LiYCu₂P₂ (10-10) surface (P-3m1, trigonal), 10.2-Å-thick slab by BEEF-vdW => DOS within ~0.2 eV of EF 0.116 states/eV per atom
TaO₂I (Cmcm, orthorhombic) by DFT (LDA) => computed VBM–CBM gap 0.55 eV
Ca₃Cu₃Zn₈ (C2/m, monoclinic) by DFT (LDA) => DOS within ~0.4 eV of EF 0.433 states/eV per atom
ZnN2H4Te (P21), neutral H vacancy (site 1 of 4), 32-atom cell by DFT-HSE06 => computed max. energy gap near EF 2.010 eV, computed E_gap (HOMO-LUMO) 2.010 eV, total magnetic moment per cell 1 μ_B
RuI₃ (P6₃/mcm, hexagonal) by r2SCAN+D3(BJ) (remark: doubtful: the cell's symmetry or starting geometry may have kept it from a lower structure) => DOS within ~0.4 eV of EF 0.881 states/eV per atom
Ca2Au4AgAl3 (P-4m2), neutral Au vacancy (site 1 of 3), 30-atom cell, from the pure elements by DFT-r2SCAN => E_form 1.25 eV
Sc₄FeRh₃ (I4/mmm, tetragonal), neutral rhodium vacancy (site 1 of 2), periodic cell with 32 atoms by DFT-PBEsol => DOS within ~0.4 eV of EF 0.584 states/eV per atom
Zr₄SnC₂Sb (P-6m2, hexagonal) by DFT-PBEsol => DOS within ~0.2 eV of EF 0.483 states/eV per atom, Voigt–Reuss–Hill shear modulus 71.80 GPa, E_VRH 184.2 GPa, elastic modulus C11 205.1 GPa, elastic modulus C12 99.89 GPa, elastic modulus C13 105.0 GPa
AuCu₅Sn₅Bi (P1, triclinic), neutral copper on the tin site (site 2 of 5), periodic cell with 24 atoms by DFT-r2SCAN => average outward relaxation of the first-neighbor shell around the defect -0.079 Å, displacement d_max of the most displaced host atom 0.221 Å
W₆PtNi (P4/mmm, tetragonal), lithium on the nickel site, 1/4 substitution by DFT-PBEsol => substitution energy 1.51 eV
rutile MgF2 (P42/mnm), (001) surface, 13.8 Å film by DFT-r2SCAN => surface energy 1.15 J/m²
CaRuCoAs₂ (100) surface (I-4m2, tetragonal), 5.9-Å-thick slab by HSE12s => DOS within ~0.2 eV of EF 0.411 states/eV per atom